Simulation summary

With r2SCAN meta-GGA, we obtain for TlBa₂PaO₆ [P2₁/c] a theoretical density of 8.04 g/cm^3, an E_compound − E_competing phases of -38 meV per atom and a cohesive energy (E_coh) of 5.83 eV per atom.

Calculations on Li₂NdTe₂ [P3̄m1] with DFT (PBEsol) yield a theoretical density of 5.36 g/cm^3 and a density of states at the Fermi energy of 0.29 per eV per atom.

With r²SCAN+U+rVV10, we obtain for Tl₃V₂Br₉ [P6₃/mmc] a theoretical density of 5.76 g/cm^3 and an E_compound − E_competing phases of -10 meV per atom.

Calculations on avogadrite (potassium tetrafluoroborate) with r2SCAN meta-GGA yield a theoretical density of 2.60 g/cm^3, an E_compound − E_competing phases of -279 meV per atom and a cohesive energy (E_coh) of 5.01 eV per atom. Measurements on it find a density of 2.56 g/cm³.

Calculations on LaZrAs [I4/mmm] (no spin) with r2SCAN meta-GGA yield a theoretical density of 6.79 g/cm^3, a cohesive energy (E_coh) of 5.27 eV per atom and a density of states at the Fermi energy of 1.11 per eV per atom.

With r²SCAN+rVV10, we obtain for RbLi2As [Pmmn] a theoretical density of 2.94 g/cm^3, an E_compound − E_competing phases of -12 meV per atom and a cohesive energy (E_coh) of 2.49 eV per atom.

With r2SCAN meta-GGA, we obtain for NaCrFeP₂ [P4/nmm] a theoretical density of 4.28 g/cm^3, an E_compound − E_competing phases of 93 meV per atom, a cohesive energy (E_coh) of 3.63 eV per atom and a density of states at the Fermi energy of 0.46 per eV per atom.

Calculations on K₂CuTaSe₄ [Fddd] with r2SCAN meta-GGA yield a theoretical density of 4.49 g/cm^3, an E_compound − E_competing phases of 10 meV per atom and a cohesive energy (E_coh) of 4.06 eV per atom.